With ωB97M-V/SMD//B3LYP-D4 with no outer waters and a literature proton hydration energy, we obtain for the loss of H⁺ from [Pb(H₃SiO₄)(H₂O)₃]⁺ to give [Pb(H₃SiO₄)(OH)(H₂O)₂] in water (ligand, in any protonation state: silicate) (remark: this method missed its lab check; the method's mean absolute error on like measurements is 4.1 log units) an acidity constant pK_a at 25 °C of 5.9 and a standard reaction Gibbs energy at 25 °C of 33.9 kJ/mol.
With r²SCAN-D4/SMD//B3LYP-D4 with 12 explicit outer waters, we obtain for the loss of H⁺ from [Pt(NO₃)(H₂O)₃]⁺ to give [Pt(NO₃)(OH)(H₂O)₂] in water (ligand, in any protonation state: nitrate) (remark: the same calculation in ωB97M-V/SMD missed its lab check; the method's mean absolute error on like measurements is 2.6 log units) an acidity constant pK_a at 25 °C of -0.9.
Calculations on the loss of H⁺ from [Ru(C₅H₇O₂)(H₂O)₄]⁺ to give [Ru(C₅H₇O₂)(OH)(H₂O)₃] in water (ligand, in any protonation state: acetylacetonate) with r²SCAN-D4/SMD//B3LYP-D4 with 12 explicit outer waters (remark: the same calculation in ωB97M-V/SMD missed its lab check; the method's mean absolute error on like measurements is 2.6 log units) yield an acidity constant pK_a at 25 °C of 6.4.
With PBE0-D3(BJ)/SMD//B3LYP-D4 with no outer waters and a literature proton hydration energy, we obtain for the aqueous equilibrium [Sn(C6H4O2)(OH)2(H2O)2] ⇌ [Sn(C6H4O2)(OH)3(H2O)]⁻ + H⁺ (ligand, in any protonation state: catecholate) (remark: the same calculation in ωB97M-V/SMD missed its lab check; the method's mean absolute error on like measurements is 4.1 log units) an acidity constant pK_a at 25 °C of 3.6.
Calculations on the aqueous equilibrium [Ba(C6H4O2)(H2O)6] + H2O ⇌ [Ba(C6H4O2)(OH)(H2O)6]⁻ + H⁺ (ligand, in any protonation state: catecholate) with ωB97M-V/SMD//B3LYP-D4 with 12 explicit outer waters (remark: this method missed its lab check; the method's mean absolute error on like measurements is 1.6 log units) yield an acidity constant pK_a at 25 °C of 14.8 and a standard reaction Gibbs energy at 25 °C of 84.5 kJ/mol.
With PBE0-D3(BJ)/SMD//B3LYP-D4 with no outer waters and a literature proton hydration energy, we obtain for the aqueous equilibrium [TiO(H2PO4)2(H2O)3] ⇌ [Ti(H2PO4)2(OH)3(H2O)]⁻ + H⁺ (ligand, in any protonation state: phosphate) (remark: the same calculation in ωB97M-V/SMD missed its lab check; the method's mean absolute error on like measurements is 4.1 log units) an acidity constant pK_a at 25 °C of 0.9.
Calculations on the aqueous equilibrium [AsO2(C2H3O2)(OH)]⁻ ⇌ [AsO3(C2H3O2)]²⁻ + H⁺ (ligand, in any protonation state: acetate) with ωB97M-V/C-PCM//B3LYP-D4 with no outer waters and a literature proton hydration energy (remark: the same calculation in ωB97M-V/SMD missed its lab check) yield an acidity constant pK_a at 25 °C of 14.9.
With ωB97M-V/SMD//B3LYP-D4 with 12 explicit outer waters, we obtain for the loss of H⁺ from [Ru(C₃H₃O₄)(H₂O)₄]⁺ to give [Ru(C₃H₂O₄)(H₂O)₄] in water (ligand, in any protonation state: malonate) (remark: this method missed its lab check; the method's mean absolute error on like measurements is 1.6 log units) an acidity constant pK_a at 25 °C of 1.0 and a standard reaction Gibbs energy at 25 °C of 6.0 kJ/mol.
With PBE0-D3(BJ)/SMD//B3LYP-D4 with no outer waters and a literature proton hydration energy, we obtain for the aqueous equilibrium [Au(HSO4)(H2O)] ⇌ [Au(SO4)(H2O)]⁻ + H⁺ (ligand, in any protonation state: sulfate) (remark: the same calculation in ωB97M-V/SMD missed its lab check; the method's mean absolute error on like measurements is 4.1 log units) an acidity constant pK_a at 25 °C of -0.9.
Calculations on the aqueous equilibrium [Mn(C6H5O7)(H2O)4]⁻ + H2O ⇌ [Mn(C6H5O7)(OH)(H2O)4]²⁻ + H⁺ (ligand, in any protonation state: citrate) with PBE0-D3(BJ)/SMD//B3LYP-D4 with 12 explicit outer waters (remark: the same calculation in ωB97M-V/SMD missed its lab check; the method's mean absolute error on like measurements is 2.2 log units) yield an acidity constant pK_a at 25 °C of 12.8.
Calculations on the formation of the [TeO(HO₂)(OH)₂]⁻ anion by H⁺ release from aqueous [Te(HO₂)(OH)₃] (ligand, in any protonation state: peroxide) with DLPNO-CCSD(T)/CBS//B3LYP-D4 plus ωB97M-V/SMD solvation with no outer waters and a literature proton hydration energy (remark: the same calculation in ωB97M-V/SMD missed its lab check; the method's mean absolute error on like measurements is 4.4 log units) yield an acidity constant pK_a at 25 °C of 7.4.
Calculations on the formation of the [Sn(H₃SiO₄)(OH)₄(H₂O)]⁻ anion by H⁺ release from aqueous [Sn(H₃SiO₄)(OH)₃(H₂O)₂] (ligand, in any protonation state: silicate) with ωB97M-V/SMD//B3LYP-D4 with 12 explicit outer waters (remark: this method missed its lab check; the method's mean absolute error on like measurements is 1.6 log units) yield an acidity constant pK_a at 25 °C of 4.9 and a standard reaction Gibbs energy at 25 °C of 27.9 kJ/mol.
With PBE0-D3(BJ)/SMD//B3LYP-D4 with no outer waters and a literature proton hydration energy, we obtain for the proton dissociation step [Cr(NH₂OH)(H₂O)₅]^3+ <=> [Cr(NH₂OH)(OH)(H₂O)₄]^2+ + H^+ in water (ligand, in any protonation state: hydroxylamine) (remark: the same calculation in ωB97M-V/SMD missed its lab check; the method's mean absolute error on like measurements is 4.1 log units) an acidity constant pK_a at 25 °C of -2.6.
With ωB97M-V/SMD//B3LYP-D4 with no outer waters and a literature proton hydration energy, we obtain for the aqueous-phase conversion of [VO₂(C₄H₆O₆)(H₂O)₃]⁺ to [VO(C₄H₄O₆)(OH)(H₂O)₂] with release of H₂O and H⁺ (ligand, in any protonation state: L-tartrate) (remark: this method missed its lab check; the method's mean absolute error on like measurements is 4.1 log units) an acidity constant pK_a at 25 °C of -12.4 and a standard reaction Gibbs energy at 25 °C of -70.5 kJ/mol.
With ωB97M-V/SMD//B3LYP-D4 with 12 explicit outer waters, we obtain for the aqueous equilibrium [Zn(CH2N5)(H2O)5]⁺ ⇌ [Zn(CH2N5)(OH)(H2O)3] + H2O + H⁺ (ligand, in any protonation state: 5-aminotetrazolate) (remark: this method missed its lab check; the method's mean absolute error on like measurements is 1.6 log units) an acidity constant pK_a at 25 °C of 7.1 and a standard reaction Gibbs energy at 25 °C of 40.6 kJ/mol.
With PBE0-D3(BJ)/SMD//B3LYP-D4 with no outer waters and a literature proton hydration energy, we obtain for the formation of the [Ti(C₂H₃O₂)₂(OH)₃]⁻ anion by H⁺ release from aqueous [TiO(C₂H₃O₂)₂(H₂O)₂] (ligand, in any protonation state: acetate) (remark: the same calculation in ωB97M-V/SMD missed its lab check; the method's mean absolute error on like measurements is 4.1 log units) an acidity constant pK_a at 25 °C of 4.3.